We ran PBEsol+DMFT on Cd_Pd (next to 3 Ni and 9 Pd) in Pd₅Ni (R32) (1 of 20 replaced) and found that its largest lasting moment of a d shell in the paramagnet is 0.863 μB and its largest instantaneous moment of a d shell is 1.044 μB.
We ran PBEsol+DMFT on D019 Fe₃Ga and found that its largest lasting moment of a d shell in the paramagnet is 1.457 μB and its largest instantaneous moment of a d shell is 2.183 μB.
We ran PBEsol+DMFT on MnCr2Co6Ge3 (C2/m) and found that its largest lasting moment of a d shell in the paramagnet is 3.380 μB and its largest instantaneous moment of a d shell is 3.564 μB.
We ran PBEsol+DMFT on MnNiS₄ (Imma) (remark: not the ground state) and found that its largest lasting moment of a d shell in the paramagnet is 2.904 μB and its largest instantaneous moment of a d shell is 3.183 μB.
We ran PBEsol+DMFT on Cr₂Ti₃Hf₂N₇ (R3m) and found that its largest lasting moment of a d shell in the paramagnet is 2.019 μB and its largest instantaneous moment of a d shell is 2.513 μB.
When the (010) facet of CrAl (Pnma) (4.1-Å-thick slab) is calculated with PBEsol+DMFT, the largest lasting moment of a d shell in the paramagnet is 1.252 μB, the largest instantaneous moment of a d shell is 2.438 μB and the mass enhancement of the quasiparticles is 2.009.
We ran PBEsol+DMFT on Ti₃Co₃RuAl (C222₁) and found that its largest lasting moment of a d shell in the paramagnet is 0.410 μB, its largest instantaneous moment of a d shell is 1.587 μB and its mass enhancement of the quasiparticles is 1.573.
We ran PBEsol+DMFT on Fe₂CoPd₃ (P4/mmm) and found that its largest lasting moment of a d shell in the paramagnet is 2.837 μB and its largest instantaneous moment of a d shell is 2.977 μB.